[DFT (r2SCAN)] LaIrGa (P63/mmc): electronic density of states N(EF) with SO coupling = 0.71 per eV per atom
[DFT (r2SCAN)] SrAuSn2 (P2_1/m, no. 11): electronic density of states N(EF) with SO coupling = 0.30 per eV per atom
[DFT (r2SCAN)] Ba2Hg3Sn (Cm, no. 8): electronic density of states N(EF) with SO coupling = 0.43 per eV per atom
[DFT (r2SCAN)] Eu2RhIrSn4 (Amm2, no. 38): electronic density of states N(EF) with SO coupling = 0.77 per eV per atom
[r²SCAN+rVV10] TlReCl6 (C2/c, no. 15): electronic density of states N(EF) with SO coupling = 0.44 per eV per atom
[r²SCAN+rVV10] Rb2CdGaSb2 (Ibam): electronic density of states N(EF) with SO coupling = 0.11 per eV per atom
[DFT (r2SCAN)] Ca8Mg2Ir (C2/m, no. 12): electronic density of states N(EF) with SO coupling = 0.90 per eV per atom, cohesive energy Ec including the spin-orbit interaction = 2.50 eV/atom
[DFT (r2SCAN)] NiRuIr (Imm2): electronic density of states N(EF) with SO coupling = 0.86 per eV per atom, cohesive energy Ec including the spin-orbit interaction = 5.70 eV/atom
[r²SCAN+rVV10] K3Pu2Cl8 (Cmmm, no. 65): electronic density of states N(EF) with SO coupling = 0.70 per eV per atom
[r²SCAN+rVV10] Ag2ZnSnTe4 (I-42m, no. 121): electronic density of states N(EF) with SO coupling = 0.013 per eV per atom
[DFT (r2SCAN)] LaNi4Au8 (I4/mmm, no. 139): electronic density of states N(EF) with SO coupling = 0.51 per eV per atom
[DFT (r2SCAN)] BaCa2IrO5 (Immm, no. 71): electronic density of states N(EF) with SO coupling = 0.26 per eV per atom
[r²SCAN+U+rVV10] CsPbCo2Cl8 (R-3, no. 148): electronic density of states N(EF) with SO coupling = 0.40 per eV per atom
[DFT (r2SCAN)] YPdSn (P-62m, no. 189): electronic density of states N(EF) with SO coupling = 0.55 per eV per atom
[DFT (r2SCAN)] Na3Pa2TiSe6 (C2/m, no. 12): electronic density of states N(EF) with SO coupling = 0.38 per eV per atom
[r²SCAN+rVV10] InSiPo (R-3m, no. 166): electronic density of states N(EF) with SO coupling = 0.007 per eV per atom
[DFT (r2SCAN)] Eu2YbTaO6 (C2/m, no. 12): electronic density of states N(EF) with SO coupling = 1.45 per eV per atom
[DFT (r2SCAN)] PuAu2Si2 (I4/mmm): electronic density of states N(EF) with SO coupling = 0.66 per eV per atom
[DFT (r2SCAN)] Ca2Au2Sn (Immm, no. 71): electronic density of states N(EF) with SO coupling = 0.26 per eV per atom
[DFT (r2SCAN)] HfZr4N (C2/c, no. 15): electronic density of states N(EF) with SO coupling = 0.62 per eV per atom, cohesive energy Ec including the spin-orbit interaction = 6.20 eV/atom
[DFT (r2SCAN)] Ba2Sr2PdAu2 (C2/m, no. 12): electronic density of states N(EF) with SO coupling = 0.53 per eV per atom
[DFT (r2SCAN)] Fe5Sb4 (Imm2, no. 44): electronic density of states N(EF) with SO coupling = 0.40 per eV per atom
[DFT (r2SCAN)] YPd3Au3 (R-3, no. 148): electronic density of states N(EF) with SO coupling = 0.41 per eV per atom
[DFT (r2SCAN)] Ba3Pt2Zn3 (Cmcm, no. 63): electronic density of states N(EF) with SO coupling = 0.59 per eV per atom